1. tetragonal Cs2 Pd4 S17 U6 (P4/mnc): DFT (r2SCAN) density 6.23 g/cm³
2. CaAg6F8 (R-3): DFT (r2SCAN) (remark: elastically unstable) density 6.38 g/cm³
3. tetragonal Pd3 Rh1 Sb4 Sr2 (P-4m2): DFT (r2SCAN) density 7.75 g/cm³
4. orthorhombic Ba2 Ge3 Si1 (Fmmm): DFT (r2SCAN) (remark: elastically unstable) density 5.15 g/cm³
5. face-centered cubic Rb: DFT (r2SCAN) density 1.49 g/cm³ [experiment: Rb (Im-3m): density = 1.53 g/cm³ (at STP)]
6. orthorhombic Ag2 Sr1 Zn1 (Pnma): DFT (r2SCAN) (remark: elastically unstable) density 6.85 g/cm³
7. monoclinic Cl9 K2 Nb3 (C2/m): r²SCAN+rVV10 density 3.23 g/cm³
8. monoclinic Ga6 Sn2 Zn1 (C2/m): DFT (r2SCAN) density 6.14 g/cm³
9. tetragonal Ag3 Al1 Ba2 In4 (P-4m2): DFT (r2SCAN) density 6.72 g/cm³
10. CdBi2 (Pnnm): r²SCAN+rVV10 (remark: elastically unstable) density 9.63 g/cm³
11. monoclinic As2 Hg1 (C2/m): r²SCAN+rVV10 (remark: elastically unstable) density 7.30 g/cm³
12. trigonal Ni3 O9 Sr4 (P321): r²SCAN+U density 5.55 g/cm³
13. monoclinic C9H4Ag2N2O3 (C2/c): r²SCAN+rVV10 density 2.66 g/cm³
14. monoclinic Ag1 Sb1 Sn1 Te3 (P2_1/m): r²SCAN+rVV10 density 6.74 g/cm³
15. HfGeMoO6 (P42nm): r²SCAN+U density 7.35 g/cm³
16. hexagonal La1 Rh3 (P6_3/mmc): DFT (r2SCAN) density 10.3 g/cm³
17. tetragonal Ag1 Ga3 Ge4 Sr2 (P-4m2): DFT (r2SCAN) density 5.99 g/cm³
18. Sr2BiGaO5 (Cmc21): DFT (r2SCAN) density 6.46 g/cm³
19. monoclinic Ag2 Mg5 Sc4 (P2/m): DFT (r2SCAN) (remark: elastically unstable) density 3.48 g/cm³
20. tetragonal In1 La1 O1 Se2 (P4/nmm): DFT (r2SCAN) density 6.16 g/cm³
21. Sr2Pt3AuAs4 (P-4m2): DFT (r2SCAN) density 10.2 g/cm³
22. N-Nb2O5: DFT (r2SCAN) density 4.46 g/cm³ [experiment: Nb2O5 (phase not stated): density = 4.55 g/cm³]
23. C9H6Cd2Cl3N7 (P21): r²SCAN+rVV10 density 2.56 g/cm³
24. AgZn(SeO4)2 (C2/m): DFT (r2SCAN) density 4.79 g/cm³
25. BaSr3Ca12 (P4/mmm): DFT (r2SCAN) density 1.95 g/cm³
26. PdAu5Zn4 (P4/mmm): DFT (r2SCAN) (remark: elastically unstable) density 14.3 g/cm³
27. triclinic Nb2 O15 P4 (P-1): DFT (r2SCAN) density 3.04 g/cm³
28. KCuCo3O8 (C2/m): r²SCAN+U density 3.80 g/cm³
29. orthorhombic Ca1 Pd1 Y2 (Cmcm): DFT (r2SCAN) density 4.62 g/cm³
30. MnCl2·H2O (Pnma): r²SCAN+U+rVV10 density 2.56 g/cm³
31. MgGa5 (Cmmm): DFT (r2SCAN) (remark: elastically unstable) density 5.77 g/cm³
32. monoclinic Ag2 F6 Se1 (C2/m): DFT (r2SCAN) density 5.17 g/cm³